Compound & Space group & Case & Functional & Remark & Result \\
\hline
Cu$_{2}$HgSiS$_{2}$Se$_{2}$ & #5 & - & r²SCAN & - & theoretical largest gap near E$_{F}$ 0.444 eV; theoretical energy gap between occupied and unoccupied states 0.444 eV \\
PdSeO$_{3}$ (palladium selenite) & - & 2D form & HISS & - & theoretical largest gap near E$_{F}$ 3.370 eV; theoretical energy gap between occupied and unoccupied states 3.370 eV \\
calcium palladium oxide (CaPdO$_{3}$) & #63 & neutral vacant Ca site, 30-atom simulation cell & HSE & doubtful: the moment doesn't fit the electron count, so bands are partly filled on this k-mesh & theoretical largest gap near E$_{F}$ 0.912 eV; theoretical energy gap between occupied and unoccupied states 0.000 eV; net μ$_{spin}$ per cell 1 Bohr magnetons; maximum local spin moment 0.417 Bohr magnetons \\
PdCl$_{2}$ (palladium chloride) & - & neutral vacant Cl site in a sheet, 36-atom simulation cell & GGA-PBEsol & doubtful & theoretical largest gap near E$_{F}$ 0.398 eV \\
jimboite (Mn$_{3}$B$_{2}$O$_{6}$) & - & As substituting for O (site 2 of 2), substituted fraction x = 1/24 & LDA & not the ground state & theoretical largest gap near E$_{F}$ 0.379 eV; theoretical energy gap between occupied and unoccupied states 0.188 eV \\
GaSe & - & As substituting for Se in a sheet, 1 in 18 & PBE0@PBE & - & theoretical largest gap near E$_{F}$ 1.695 eV; theoretical energy gap between occupied and unoccupied states 1.312 eV \\
delafossite CuAlO2 & R-3m & Co substituting for Cu, 1 in 16 & r²SCAN & - & theoretical largest gap near E$_{F}$ 1.597 eV; theoretical energy gap between occupied and unoccupied states 1.597 eV \\
GeSi$_{13}$ & #1 & neutral Ge on the Si site (site 7 of 7), 42-atom simulation cell & LDA & - & theoretical largest gap near E$_{F}$ 0.459 eV; theoretical energy gap between occupied and unoccupied states 0.459 eV \\
titanium manganese oxide (TiMnO$_{4}$) & #14 & neutral vacant O site (next to 2 Mn and 1 Ti), 36-atom simulation cell & DD-PBE0 & - & theoretical largest gap near E$_{F}$ 1.121 eV; theoretical energy gap between occupied and unoccupied states 1.121 eV; net μ$_{spin}$ per cell 0.000 Bohr magnetons; maximum local spin moment 3.160 Bohr magnetons \\
hafnium vanadium molybdenum oxide (HfV$_{2}$MoO$_{6}$) & #146 & Ta substituting for vanadium (site 1 of 2), substituted fraction x = 1/8 & vdW-DF-C09 & doubtful & theoretical largest gap near E$_{F}$ 0.216 eV; theoretical energy gap between occupied and unoccupied states 0.000 eV \\
Y$_{4}$N$_{2}$S$_{2}$Se & #12 & - & RS-DDH & - & theoretical largest gap near E$_{F}$ 2.477 eV; theoretical energy gap between occupied and unoccupied states 2.477 eV \\
SrScPO & Pmc21 & S substituting for O, 1 in 8 & optB88-vdW & - & theoretical largest gap near E$_{F}$ 1.236 eV; theoretical energy gap between occupied and unoccupied states 1.236 eV \\